Computed values

TiSnS$_{4}$ (No. 156) was studied in GGA-PBE (remark: doubtful: it includes the strain energy of another functional's geometry), where its formation energy from the elements equals -0.82 eV atom⁻¹.